Calculated properties

crystal  space group  case  method  remark  result
monoclinic HfO2  P21/c  La on Hf's site next to S on O's site, charge 0, spin 1/2, on the O site with 3 Hf at a mean 2.08 Å, about C1 symmetry  DD-PBE0 on HSE06 geometries  this charge is never the stable one  total hafnium spin population 0.00 electrons; total lanthanum spin population 0.03 electrons; total oxygen spin population 0.43 electrons; total sulfur spin population 0.55 electrons
HfZrO4  Pc  Mn on Hf's site, polar orthorhombic phase, Hf and Zr in alternate (001) planes, charge -2, spin 5/2, about C1 symmetry  PBEsol on HSE06 geometries  -  total hafnium spin population 0.03 electrons; total manganese spin population 4.53 electrons; total oxygen spin population 0.38 electrons; total zirconium spin population 0.06 electrons